First-principles data

| crystal | symmetry | case | theory | near-Fermi-level density of states (DOS, window half-width ≈ 0.2 eV) [states/eV per atom] |
|---|---|---|---|---|
| Ti5Te | Cmmm | (100) surface, 4.0 Å film | DFT-PBEsol | 1.538 |